| formula | case | theory | remark | result |
|---|---|---|---|---|
| HCOOH* → COOH* + H* on Ru(10-15) with 0.6 p-cymene molecules per nm² preadsorbed | 1.69 nm² cell, cymene: p-cymene | harmonic transition-state theory on r²SCAN+rVV10//rev-vdW-DF2 | the same calculation in rev-vdW-DF2 missed its lab check on clean surfaces' barriers; an adsorbed state may be short-lived; the search may have missed a lower arrangement of the layer | lg(k_fwd/s⁻¹) at 200 °C 9.3; lg(k_fwd/s⁻¹) at 300 °C 10.0; lg(k_fwd/s⁻¹) at 400 °C 10.6 |
| CoCl₂ + SiCl₃ → CoCl + SiCl₄ reaction with all species adsorbed on Co/Si-terminated CoSi₂(110) | - | harmonic transition-state theory on RPBE//rev-vdW-DF2 | the saddle is only one stage's, and another may be higher; a much lower path may exist; DFT didn't follow the whole path | log₁₀(k1/s⁻¹), forward step, per site with θ = 1 for each adsorbed reactant, T = 200 °C -8.6; log₁₀(k1/s⁻¹), forward step, per site with θ = 1 for each adsorbed reactant, T = 300 °C -4.8; log₁₀(k1/s⁻¹), forward step, per site with θ = 1 for each adsorbed reactant, T = 400 °C -2.1; log10 of the reverse rate constant in s⁻¹ at 300 °C, per site at unit coverages -7.6 |
| the reaction Al(C2H5)3Cl* → Al(C2H5)2Cl* + C2H5* on Al/Cu-terminated θ-CuAl2(101) | - | harmonic transition-state theory on optB88-vdW//rev-vdW-DF2 | the same calculation in rev-vdW-DF2 missed its lab check on barriers; an earlier saddle may be higher; only an estimate, as no saddle converged | lg(k_fwd/s⁻¹) at 200 °C 10.7; lg(k_fwd/s⁻¹) at 300 °C 11.1; lg(k_fwd/s⁻¹) at 400 °C 11.3; log10 of the reverse rate constant in s⁻¹ at 300 °C, per site at unit coverages 4.3 |
| reaction TaH(Cp)* → TaH* + (Cp)* on N-terminated ε-TaN(10-11) | - | harmonic transition-state theory on RPBE//rev-vdW-DF2 | a much lower path may exist; only an estimate, as no saddle converged | lg(k_fwd/s⁻¹) at 200 °C -11.5; lg(k_fwd/s⁻¹) at 300 °C -7.2; lg(k_fwd/s⁻¹) at 400 °C -4.2; log10 of the reverse rate constant in s⁻¹ at 300 °C, per site at unit coverages 8.9 |
| the reaction Al(CH3)3Br* + ZrBr3* → Al(CH3)2Br* + Zr(CH3)Br3* on Al-terminated D023-ZrAl3(110) | - | harmonic transition-state theory on RPBE//rev-vdW-DF2 | the saddle is only one stage's, and another may be higher; DFT didn't follow the whole path | log₁₀(k1/s⁻¹), forward step, per site with θ = 1 for each adsorbed reactant, T = 200 °C 6.3; log₁₀(k1/s⁻¹), forward step, per site with θ = 1 for each adsorbed reactant, T = 300 °C 7.1; log₁₀(k1/s⁻¹), forward step, per site with θ = 1 for each adsorbed reactant, T = 400 °C 7.7; log10 of the reverse rate constant in s⁻¹ at 300 °C, per site at unit coverages 4.4 |
| the reaction CH3I* → CH3* + I* on Si-terminated ZrSi2(021) (axes c < a < b) | - | harmonic transition-state theory on optB88-vdW//rev-vdW-DF2 | the same calculation in rev-vdW-DF2 missed its lab check on barriers | lg(k_fwd/s⁻¹) at 200 °C 5.9; lg(k_fwd/s⁻¹) at 300 °C 7.1; lg(k_fwd/s⁻¹) at 400 °C 7.9; log10 of the reverse rate constant in s⁻¹ at 300 °C, per site at unit coverages -10.9; log10 of the reaction probability per incident gas molecule at 300 °C -2.0 |
| reaction Rh(cod)(Cp)* + O* → Rh(cod)* + cyclo[CH(O)CHCHCHCH]* on Rh(100) | cod: 1,5-cyclooctadiene | harmonic transition-state theory on rev-vdW-DF2 | this method missed its lab check on barriers; the path may rise further; the barrier may be too low, as DFT didn't follow the whole path; only an estimate, as no saddle converged | log₁₀(k1/s⁻¹), forward step, per site with θ = 1 for each adsorbed reactant, T = 200 °C 6.1; log₁₀(k1/s⁻¹), forward step, per site with θ = 1 for each adsorbed reactant, T = 300 °C 7.2; log₁₀(k1/s⁻¹), forward step, per site with θ = 1 for each adsorbed reactant, T = 400 °C 8.0; log10 of the reverse rate constant in s⁻¹ at 300 °C, per site at unit coverages -6.2 |
| elementary step *H₂O₂ → 2 *OH on Ir(111) in the presence of 7.8 preadsorbed CO species per nm² | surface cell area 1.03 nm² | harmonic transition-state theory on r²SCAN+rVV10//rev-vdW-DF2 | the same calculation in rev-vdW-DF2 missed its lab check on clean surfaces' barriers; the layer rearranges into a higher form than its reference, and a lower one may exist | lg(k_fwd/s⁻¹) at 200 °C 12.1; lg(k_fwd/s⁻¹) at 300 °C 12.2; lg(k_fwd/s⁻¹) at 400 °C 12.3; log10 of the reverse rate constant in s⁻¹ at 300 °C, per site at unit coverages -8.1 |
| dissociation of Al(acac)(CH₃)₂* into Al(CH₃)₂* and acac* on Al/Ru-terminated RuAl(110) | acac: acetylacetonate | harmonic transition-state theory on optB88-vdW//rev-vdW-DF2 | the same calculation in rev-vdW-DF2 missed its lab check on barriers | lg(k_fwd/s⁻¹) at 200 °C -0.7; lg(k_fwd/s⁻¹) at 300 °C 1.8; lg(k_fwd/s⁻¹) at 400 °C 3.5; log10 of the reverse rate constant in s⁻¹ at 300 °C, per site at unit coverages 6.9; log10 of the reaction probability per incident gas molecule at 300 °C 0.0 |
| step NH₃* + Cl* → NH₂* + HCl* on Mo(321) with a preadsorbed Cl coverage of 7.2 nm⁻² | surface cell area 1.11 nm² | harmonic transition-state theory on RPBE//rev-vdW-DF2 | the barrier may be too high, as the path starts above the reactants' lowest state; the layer rearranges into a higher form than its reference, and a lower one may exist | log₁₀(k1/s⁻¹), forward step, per site with θ = 1 for each adsorbed reactant, T = 200 °C -9.3; log₁₀(k1/s⁻¹), forward step, per site with θ = 1 for each adsorbed reactant, T = 300 °C -5.5; log₁₀(k1/s⁻¹), forward step, per site with θ = 1 for each adsorbed reactant, T = 400 °C -2.8; log10 of the reverse rate constant in s⁻¹ at 300 °C, per site at unit coverages 2.0 |
| Cl-loss step SiCl₂N(C(CH₃)(NCH₃))(CH₃)* → SiClN(C(CH₃)(NCH₃))(CH₃)* + Cl* on the mixed Ni/Si-terminated NiSi(010) slab (axes b < a < c) | - | harmonic transition-state theory on rev-vdW-DF2 | this method missed its lab check on barriers | lg(k_fwd/s⁻¹) at 200 °C 11.7; lg(k_fwd/s⁻¹) at 300 °C 11.8; lg(k_fwd/s⁻¹) at 400 °C 12.0; log10 of the reverse rate constant in s⁻¹ at 300 °C, per site at unit coverages 8.0 |
| the reaction SiF(CH3)3* → Si(CH3)3* + F* on Pt(111) | - | harmonic transition-state theory on RPBE//rev-vdW-DF2 | the reactant is unbound in this method, so this means little | lg(k_fwd/s⁻¹) at 200 °C -7.4; lg(k_fwd/s⁻¹) at 300 °C -4.0; lg(k_fwd/s⁻¹) at 400 °C -1.6 |